{"formula": "IrPtO4", "sg": "Cmmm", "xc": "PBE", "E_f [eV atom⁻¹]": -0.59}
{"formula": "Ta3Mo3N4", "sg": "P4mm", "xc": "PET-OMat-S (machine-learned potential)", "E_f [eV atom⁻¹]": -0.76}
{"formula": "Cs6Cl5Br", "sg": "Cmmm", "xc": "PBEsol", "E_f [eV atom⁻¹]": -1.99}
{"formula": "AgCuNiSn", "sg": "F-43m", "xc": "PBE", "E_f [eV atom⁻¹]": 0.02}
{"formula": "AgHF2", "sg": "R-3m", "xc": "PET-MAD-S 1.6 (machine-learned potential)", "E_f [eV atom⁻¹]": -1.40}
{"formula": "ordered Y2In2Al0.5Ga0.5N5", "sg": "P2/m", "xc": "SevenNet-0+D3(BJ) (machine-learned potential)", "E_f [eV atom⁻¹]": -0.81}
{"formula": "ordered TlCl0.5I0.5", "sg": "Amm2", "case": "two-dimensional crystal, thickness 1 layer", "xc": "PBEsol", "remark": "doubtful: it includes the strain energy of another functional's geometry", "E_f [eV atom⁻¹]": -0.76}
{"formula": "Ag3Pd", "sg": "Pm-3m", "xc": "MACE-MPA-0 (machine-learned potential)", "E_f [eV atom⁻¹]": -0.06}
{"formula": "TaAg4W3", "sg": "Im-3m", "xc": "PBE", "E_f [eV atom⁻¹]": 1.04}
{"formula": "Ag3Cr3Se2STe3", "sg": "Cm", "xc": "LDA", "E_f [eV atom⁻¹]": -0.11}
{"formula": "ordered TiGa0.5Al0.5", "sg": "Pmmm", "xc": "PBE", "remark": "doubtful: it includes the strain energy of another functional's geometry", "E_f [eV atom⁻¹]": -0.42}
{"formula": "Ga2Al2NP3", "sg": "Pm", "xc": "PET-MAD-S 1.6 (machine-learned potential)", "E_f [eV atom⁻¹]": -0.51}
{"formula": "SrCaMoWO8", "sg": "I-4", "xc": "PBE", "E_f [eV atom⁻¹]": -2.60}
{"formula": "Li4AsP3Se8", "sg": "Cm", "xc": "PBEsol", "E_f [eV atom⁻¹]": -0.52}
{"formula": "YRu2P2", "sg": "I4/mmm", "xc": "AM05", "remark": "doubtful: it includes the strain energy of another functional's geometry", "E_f [eV atom⁻¹]": -1.11}
{"formula": "ordered WTe0.75S0.25Se", "sg": "Pm", "xc": "r2SCAN", "remark": "doubtful: it includes the strain energy of another functional's geometry", "E_f [eV atom⁻¹]": -0.43}
{"formula": "MnBi2S4", "sg": "R-3m", "case": "two-dimensional crystal, thickness 1 layer", "xc": "rev-vdW-DF2", "E_f [eV atom⁻¹]": -0.44}
{"formula": "ordered RbCaCl2.5Br0.5", "sg": "Cmmm", "xc": "SCAN", "remark": "doubtful: it includes the strain energy of another functional's geometry", "E_f [eV atom⁻¹]": -2.52}
{"formula": "Pt4Se3S3Te2", "case": "sheet", "xc": "LDA", "remark": "doubtful: it includes the strain energy of another functional's geometry", "E_f [eV atom⁻¹]": -0.36}
{"formula": "In4PbTe3", "sg": "I4/mcm", "xc": "r2SCAN", "E_f [eV atom⁻¹]": -0.28}
{"formula": "Ta2MoCo", "sg": "Fm-3m", "xc": "PBEsol", "remark": "doubtful: it includes the strain energy of another functional's geometry", "E_f [eV atom⁻¹]": -0.13}
{"formula": "Ge3N4", "sg": "I-43d", "xc": "PBE+D3(BJ)", "remark": "doubtful: it includes the strain energy of another functional's geometry", "E_f [eV atom⁻¹]": 0.00, "observed": "Ge3N4 (phase not stated): formation enthalpy = -0.099 eV/atom (298 K)"}
{"formula": "MoNi", "sg": "P4/mmm", "xc": "PBEsol", "E_f [eV atom⁻¹]": -0.01}
{"formula": "Ir2Al9", "sg": "P21/c", "xc": "LDA", "remark": "doubtful: it includes the strain energy of another functional's geometry", "E_f [eV atom⁻¹]": -0.52}
{"formula": "Zr2Sn2SSe7", "sg": "Cm", "xc": "LDA", "remark": "doubtful: it includes the strain energy of another functional's geometry", "E_f [eV atom⁻¹]": -0.86}
{"formula": "Na5LiCl4Br2", "sg": "C2", "xc": "PBEsol", "E_f [eV atom⁻¹]": -1.77}
{"formula": "La4N3HF2", "sg": "Pm", "xc": "PBE", "remark": "doubtful: it includes the strain energy of another functional's geometry", "E_f [eV atom⁻¹]": -2.20}
{"formula": "2H-TaS2", "sg": "P63/mmc", "case": "two-dimensional crystal, thickness 1 layer", "xc": "PBEsol", "remark": "doubtful: it includes the strain energy of another functional's geometry", "E_f [eV atom⁻¹]": -1.12}
{"formula": "Sc2TiRu3", "sg": "P-3m1", "xc": "PBE", "remark": "doubtful: it includes the strain energy of another functional's geometry", "E_f [eV atom⁻¹]": -0.58}
{"formula": "Fe6As2P", "sg": "P-6", "xc": "revPBE", "remark": "doubtful: it includes the strain energy of another functional's geometry", "E_f [eV atom⁻¹]": -0.14}
{"formula": "Nb3MoS3Se2Te3", "sg": "Pm", "xc": "PBE+D3(BJ)", "E_f [eV atom⁻¹]": -0.76}
{"formula": "AlVC2", "sg": "R3m", "xc": "PBEsol", "E_f [eV atom⁻¹]": 0.21}